RPBE + transition-state theory with r2SCAN vibrations run on single Sc vacancy on Al3Sc(100) (L12 structure, Al/Sc termination), unreconstructed, termination with the lowest surface energy (remark: the same calculation in r2SCAN missed its lab check on pure metals' adatoms) finished: log10 of the defect diffusion coefficient in cm²/s at 300 °C = -18.8, log10 of the surface diffusion coefficient for mass transport times layer thickness, δD_s in cm³/s, at 100 °C for the stoichiometric crystal = -42.9, log10 of the surface diffusion coefficient for mass transport times layer thickness, δD_s in cm³/s, at 300 °C for the stoichiometric crystal = -30.4, log10 of the surface diffusion coefficient for mass transport times layer thickness, δD_s in cm³/s, at 400 °C for the stoichiometric crystal = -27.0
PBEsol + transition-state theory with r2SCAN vibrations run on Ru2Si (Pnma), Ru(i) center (remark: the same calculation in r2SCAN missed its lab check on diffusion in compounds; its lowest form is Ru on Si's site plus Si interstitial) finished: base-10 logarithm of the b-axis defect diffusivity in cm²/s at 300 °C = -12.4
PBEsol + transition-state theory with r2SCAN vibrations run on RhSi (Pnma), V(Rh) center (remark: the same calculation in r2SCAN missed its lab check on diffusion in compounds; a lower path may exist) finished: base-10 logarithm of the b-axis defect diffusivity in cm²/s at 300 °C = -24.8
PBEsol + transition-state theory with r2SCAN vibrations run on CoSi (P213), Co(i) center (remark: the same calculation in r2SCAN missed its lab check on diffusion in compounds) finished: log10 of the defect diffusion coefficient in cm²/s at 300 °C = -12.9
r2SCAN + transition-state theory with r2SCAN vibrations run on the Y vacancy on Al-terminated D019 Al3Y(10-11), ideal cut, lowest-energy termination (remark: this method missed its lab check on pure metals' adatoms; its lowest form is Al vacancy plus Al on Y's site; a lower path may exist; this ideal face wouldn't be stable in equilibrium) finished: log10 of the in-plane defect diffusivity perpendicular to [010] in cm²/s at 300 °C = -33.0, log10 of the surface mass-transport diffusivity δD (cm³/s) at 100 °C across [010], stoichiometric crystal = -63.8, log10 of the surface mass-transport diffusivity δD (cm³/s) at 300 °C across [010], stoichiometric crystal = -43.9, log10 of the surface mass-transport diffusivity δD (cm³/s) at 400 °C across [010], stoichiometric crystal = -38.4
RPBE + transition-state theory with r2SCAN vibrations run on Pd2Si (P-62m), V(Si) center (remark: the same calculation in r2SCAN missed its lab check on diffusion in compounds; the vibrations may not be converged with the k-points; a lower path may exist; the crystal distorts easily, so it may depend on the cell; may be far off, as the crystal is nearly unstable) finished: log10 D_defect (cm²/s) at 300 °C, in-plane (⊥ c) = -18.8
PBEsol + transition-state theory with r2SCAN vibrations run on the Al vacancy on Al/Rh-terminated CsCl-type RhAl(211), ideal cut (remark: the same calculation in r2SCAN missed its lab check on pure metals' adatoms; this ideal face wouldn't be stable in equilibrium) finished: log10 of the in-plane defect diffusivity perpendicular to [01-1] in cm²/s at 300 °C = -25.9, log10 of the surface mass-transport diffusivity δD (cm³/s) at 100 °C across [01-1], stoichiometric crystal = -64.3, log10 of the surface mass-transport diffusivity δD (cm³/s) at 300 °C across [01-1], stoichiometric crystal = -44.5, log10 of the surface mass-transport diffusivity δD (cm³/s) at 400 °C across [01-1], stoichiometric crystal = -39.1
RPBE + transition-state theory with r2SCAN vibrations run on Al adatom on the CrB-type ZrAl(001) surface with mixed Al/Zr termination, ideal bulk termination (remark: the same calculation in r2SCAN missed its lab check on pure metals' adatoms; no saddle was resolved above the path's highest minimum; the saddle point is unconfirmed; uses lower magnetic states in which it wasn't relaxed; this ideal face wouldn't be stable in equilibrium) finished: log10 of the in-plane defect diffusivity perpendicular to [100] in cm²/s at 300 °C = -15.6
PBEsol + transition-state theory with r2SCAN vibrations run on the Al vacancy on Al/Lu-terminated C15 Al2Lu(110), ideal cut, lowest-energy termination (remark: the same calculation in r2SCAN missed its lab check on pure metals' adatoms; its lowest form is Al vacancy plus Al on Lu's site plus Lu on Al's site; this ideal face wouldn't be stable in equilibrium) finished: log10 of the single-defect diffusivity in the [-110] direction in cm² s⁻¹ at 300 °C = -10.3, log10 surface mass diffusivity δD [cm³/s], stoichiometric crystal, [-110] direction, 100 °C = -32.2, log10 surface mass diffusivity δD [cm³/s], stoichiometric crystal, [-110] direction, 300 °C = -24.2, log10 surface mass diffusivity δD [cm³/s], stoichiometric crystal, [-110] direction, 400 °C = -22.0
r2SCAN + transition-state theory with r2SCAN vibrations run on Ni2Si (Pnma), Si(i) center (remark: this method missed its lab check on diffusion in compounds; its lowest form is Si on Ni's site plus Ni interstitial) finished: log10(D_defect,c / cm² s⁻¹) at 300 °C = -9.5
PBEsol + transition-state theory with r2SCAN vibrations run on IrSi (Pnma), substitutional Si on the Ir sublattice paired with a single Ir vacancy (remark: the same calculation in r2SCAN missed its lab check on diffusion in compounds; the perfect crystal would probably distort at 0 K; a lower path may exist; the crystal distorts easily, so it may depend on the cell) finished: log10(D_defect,c / cm² s⁻¹) at 300 °C = -28.3
RPBE + transition-state theory with r2SCAN vibrations run on Si adatom on the Si-terminated (112) surface of ThSi2-type LaSi2, unreconstructed, termination with the lowest surface energy (remark: the same calculation in r2SCAN missed its lab check on pure metals' adatoms; a lower path may exist; this ideal face wouldn't be stable in equilibrium) finished: log10 of the single-defect diffusivity in the [-110] direction in cm² s⁻¹ at 300 °C = -13.1
RPBE + transition-state theory with r2SCAN vibrations run on Nb vacancy on Al-terminated D022 Al3Nb(110), unreconstructed, termination with the lowest surface energy (remark: the same calculation in r2SCAN missed its lab check on pure metals' adatoms; a lower path may exist; an unusually large prefactor, for which the harmonic approximation is untested) finished: log10 of the single-defect diffusivity in the [-110] direction in cm² s⁻¹ at 300 °C = -36.2, log10 surface mass diffusivity δD [cm³/s], stoichiometric crystal, [-110] direction, 100 °C = -89.9, log10 surface mass diffusivity δD [cm³/s], stoichiometric crystal, [-110] direction, 300 °C = -60.3, log10 surface mass diffusivity δD [cm³/s], stoichiometric crystal, [-110] direction, 400 °C = -52.1
r2SCAN + transition-state theory with r2SCAN vibrations run on Al adatom on Al-terminated L12 Al3Zr(110), unreconstructed, termination with the lowest surface energy (remark: this method missed its lab check on pure metals' adatoms) finished: log10 of the single-defect diffusivity in the [001] direction in cm² s⁻¹ at 300 °C = -9.9, log10 surface mass diffusivity δD [cm³/s], stoichiometric crystal, [001] direction, 100 °C = -27.8, log10 surface mass diffusivity δD [cm³/s], stoichiometric crystal, [001] direction, 300 °C = -21.5, log10 surface mass diffusivity δD [cm³/s], stoichiometric crystal, [001] direction, 400 °C = -19.8
RPBE + transition-state theory with r2SCAN vibrations run on Al adatom on the Al-terminated (110) surface of C2/m CuAl, ideal truncation of the bulk, most favorable termination, lattice angle β = 125° (remark: the same calculation in r2SCAN missed its lab check on pure metals' adatoms; this ideal face wouldn't be stable in equilibrium; the path runs obliquely to this direction) finished: log10 of the in-plane defect diffusivity perpendicular to [1-10] in cm²/s at 300 °C = -5.8
r2SCAN + transition-state theory with r2SCAN vibrations run on single Zr vacancy on Zr3Al(100) (L12 structure, Al/Zr termination), surface reconstructed within the as-cleaved cell, lowest-energy structure found (remark: this method missed its lab check on pure metals' adatoms; uses lower magnetic states in which it wasn't relaxed) finished: log10 of the defect diffusion coefficient in cm²/s at 300 °C = -18.5, log10 of the surface diffusion coefficient for mass transport times layer thickness, δD_s in cm³/s, at 100 °C for the stoichiometric crystal = -55.5, log10 of the surface diffusion coefficient for mass transport times layer thickness, δD_s in cm³/s, at 300 °C for the stoichiometric crystal = -38.9, log10 of the surface diffusion coefficient for mass transport times layer thickness, δD_s in cm³/s, at 400 °C for the stoichiometric crystal = -34.3